behierite (TaBO4), at 300 K
functional: r²SCAN
grain-interior phonon thermal conductivity parallel to a at 100 nm grain size: 18 W/m·K
single-grain lattice thermal conductivity κ_l (b axis, 100 nm grain): 18 W/m·K
c-axis κ_ph within one 100 nm crystallite: 19 W/m·K

ScHo3O6 (space group R-3, no. 148)
functional: r²SCAN
strongest infrared line wavenumber: 337 cm⁻¹
maximum IR mode intensity: 2638 km/mol
summed IR intensity ΣI_IR: 8469 km/mol
maximum polar-mode LO frequency ω_LO: 647 cm⁻¹

Sr3InB3O9 (space group R-3, no. 148)
functional: r²SCAN
rms vibrational amplitude of strontium along a single axis at T = 298 K: 0.085 angstrom
rms vibrational amplitude of indium along a single axis at T = 298 K: 0.070 angstrom
rms vibrational amplitude of boron along a single axis at T = 298 K: 0.077 angstrom
rms vibrational amplitude of oxygen along a single axis at T = 298 K: 0.094 angstrom

MnMg3S4 (space group P2/c, no. 13)
functional: r²SCAN
frequency of the highest phonon mode: 391 cm⁻¹
ω_LO,max at Γ: 380 cm⁻¹
⟨ω_ph⟩: 213 cm⁻¹
Debye temperature from the mean phonon frequency: 409 K
maximum phonon gap: 0 cm⁻¹
phonon zero-point energy E_ZP: 39.7 meV/atom

GaCuTeSe (space group Cc, no. 9)
functional: r2SCAN+rVV10 and r2SCAN
average high-frequency dielectric constant ε_∞: 10.65

K2TeS3 (space group P21/c, no. 14), at 300 K
functional: r2SCAN+rVV10
cubic-to-harmonic force ratio in percent at classical thermal displacements: 24
% of heat-carrying phonon scattering from 4ph processes: 12
Wigner coherence term as a percentage of total κ_L: 24

EuI2 (space group Pnma, no. 62)
functional: r2SCAN+rVV10
remark: without LO-TO splitting
highest phonon wavenumber at q = 0 (without LO–TO splitting): 113 cm⁻¹

Al2GeSe (space group I-42d, no. 122)
functional: HSE06 + SOC
intrinsic S_aa(900 K): -337 μV K⁻¹
undoped c-axis Seebeck coefficient at 900 K: -338 μV K⁻¹

RhCuGeS4 (space group Imma, no. 74)
functional: r²SCAN
Cu–S nearest-neighbor distance: 2.28 angstrom
Rh–S nearest-neighbor distance: 2.36 angstrom
Ge–S nearest-neighbor distance: 2.38 angstrom

SnInSe3 (space group P-1, no. 2)
functional: HSE06 + SOC
smallest principal value of intrinsic σ/τ at 300 K: 30 ×10¹⁸ per Ω m s
smallest principal value of intrinsic σ/τ at 600 K: 30 ×10¹⁸ per Ω m s
smallest principal value of intrinsic σ/τ at 900 K: 31 ×10¹⁸ per Ω m s

Mg2MoO7Se (space group P21, no. 4)
functional: r²SCAN
remark: signs depend on the cell's orientation
Pockels tensor component r52 (electronic part): 0.02 pm/V
Pockels tensor component r12 (electronic part): -0.35 pm/V
Pockels tensor component r32 (electronic part): -0.12 pm/V
Pockels tensor component r61 (electronic part): -0.35 pm/V
Pockels tensor component r41 (electronic part): 0.02 pm/V
Pockels tensor component r63 (electronic part): 0.01 pm/V

ScCuSrSe2S (space group Cmcm, no. 63)
functional: r2SCAN + SOC
remark: The undoped crystal's own electrons and holes change the coefficient by 10 μV/K or more up to 10¹⁸ per cm³ at 900 K, and the second set's often at heavier doping and lower temperature too. Those values hang on the gap, and on giving electrons and holes the same relaxation time. r2SCAN usually makes a gap too narrow. HSE06 gives these bands a gap of 1.57 eV
intrinsic S_aa(600 K): -44 μV K⁻¹
intrinsic S_aa(900 K): -121 μV K⁻¹
intrinsic Seebeck coefficient along the b axis at 600 K: -170 μV K⁻¹
intrinsic Seebeck coefficient along the b axis at 900 K: -89 μV K⁻¹
undoped c-axis Seebeck coefficient at 600 K: 38 μV K⁻¹
undoped c-axis Seebeck coefficient at 900 K: 67 μV K⁻¹